BiAlO3 (No. 15); r2SCAN; EFG V_zz (Bi): -27.6 ×10²¹ V/m²; bismuth electric field gradient (EFG) asymmetry parameter: 0.15; Bi quadrupolar coupling magnitude: 282 MHz; highest Bi NQR frequency: 46.9 MHz
NaMgSb (No. 129); r2SCAN+rVV10; EFG V_zz (Na): -0.14 ×10²¹ V/m²; sodium electric field gradient (EFG) asymmetry parameter: 0.00; Na quadrupolar coupling magnitude: 0.352 MHz; highest Na NQR frequency: 0.176 MHz; EFG V_zz (Mg): 0.082 ×10²¹ V/m²; magnesium electric field gradient (EFG) asymmetry parameter: 0.00